| crystal | system | method | result |
|---|---|---|---|
| single CO$_2$ molecule on a free-standing nanoporous h-BN monolayer (one N and its three nearest neighbours removed, 6 pore-edge atoms substituted by O) | at the transition state for passing through | r2SCAN+rVV10 | center-of-mass distance from the midplane of the sheet 1.34 Å; in-plane c.m. offset from the middle of the defect 0.07 Å; acute angle between the molecule's axis and the sheet's normal 4 degrees; Bader charge of the molecule -0.02 e; shortest distance from the molecule's O to the sheet's O 2.57 Å; longest C-O bond length in the molecule 1.177 Å |
| one H2O molecule on free-standing graphene with a divacancy whose 4 rim atoms are replaced by O | in its physisorption well | r2SCAN+rVV10 | center-of-mass distance from the midplane of the sheet 2.40 Å; in-plane c.m. offset from the middle of the defect 0.19 Å; angle between the line from the molecule's O to the mean of its H and the normal that points away from the sheet 131 degrees; Bader charge of the molecule 0.00 e; shortest H(molecule)–O(sheet) distance 2.26 Å; shortest distance from the molecule's O to the sheet's O 3.00 Å |